We ran DFT-PBEsol on AuInAg2 (P4mm) (on the lattice of AuInSn2) and found that its density of states within about 0.2 eV of the Fermi level is 0.361 states/eV per atom.
When Nb2Ni3Co (R-3m) is calculated with optB88-vdW, the density of states within about 0.2 eV of the Fermi level is 1.644 states/eV per atom.
When Pt2CuAl (P4/mmm) is calculated with HISS, the density of states within about 0.2 eV of the Fermi level is 0.161 states/eV per atom and the mean Fermi velocity is 8.751 10⁵ m/s.
When Ni2Zn2Ge (P-3m1) is calculated with LAK (remark: doubtful: the average over energy may be far from the value at the Fermi level itself, and can even change the other way), the density of states within about 0.2 eV of the Fermi level is 0.417 states/eV per atom.
When Hf3NbC2N2 (Pmm2) is calculated with DFT-r2SCAN, the density of states within about 0.2 eV of the Fermi level is 0.238 states/eV per atom.
When ZrGa2-type TiAl2 (-1% biaxial strain in the (100) plane) is calculated with DFT-PBEsol, the density of states within about 0.2 eV of the Fermi level is 0.448 states/eV per atom, the energy relative to the unstrained cell is 2.294 meV/atom and the mean in-plane stress, positive in tension is -2.418 GPa.
When CuNiSn4 (R-3m) is calculated with DFT (LDA), the density of states within about 0.2 eV of the Fermi level is 0.344 states/eV per atom.
When MgTiFe4 (F-43m) is calculated with SCAN (remark: doubtful), the density of states within about 0.2 eV of the Fermi level is 1.041 states/eV per atom, the spin polarisation near the Fermi level is -64.77 % and the largest spin moment on one atom is 2.398 μB.
We ran MS2 on CaNiAgSi2 (I-4m2) (on the lattice of CaNiCuSi2) and found that its density of states within about 0.2 eV of the Fermi level is 0.496 states/eV per atom.
When AuBPAs (Pmm2) is calculated with DFT-r2SCAN, the density of states within about 0.2 eV of the Fermi level is 0.190 states/eV per atom, the mean Fermi velocity is 7.595 10⁵ m/s, the Drude plasma energy (mean over directions) is 4.253 eV and the resistivity times mean free path, ρλ (mean over directions) is 21.30 10⁻¹⁶ Ω m².
When IrPtCu2Al4 (P3m1) is calculated with r²SCAN+SOC, the density of states within about 0.2 eV of the Fermi level is 0.279 states/eV per atom.
We ran DFT-r2SCAN on NiPd3In2 (P-3m1) and found that its density of states within about 0.2 eV of the Fermi level is 0.407 states/eV per atom.
When LiNi2Sb (Fm-3m) is calculated with OFR2, the density of states within about 0.2 eV of the Fermi level is 0.559 states/eV per atom and the mean Fermi velocity is 5.590 10⁵ m/s.
We ran SOGGA11 on Hf3ScAg4 (I4mm) and found that its density of states within about 0.2 eV of the Fermi level is 0.694 states/eV per atom.
When ZrTiPt (P4/nmm) is calculated with DFT-PBEsol, the density of states within about 0.2 eV of the Fermi level is 0.621 states/eV per atom.
We ran DFT-HSE06 on AgTi4 (I4/mmm) (+1.5% shear strain between [100] and [001]) and found that its density of states within about 0.2 eV of the Fermi level is 0.850 states/eV per atom, its energy relative to the unstrained cell is 1.148 meV/atom and its shear stress is 1.405 GPa.